Simulation summary

## Ga2AsP(001) [P-4m2] [zincblende (100)]/SnF4(001) [I4/mmm] heterojunction, coincidence cell 2
r2SCAN+rVV10 with HSE06 band edges results
valence-band edge of Ga2AsP above that of SnF4: 5.42 eV
conduction-band edge of Ga2AsP above that of SnF4: 1.64 eV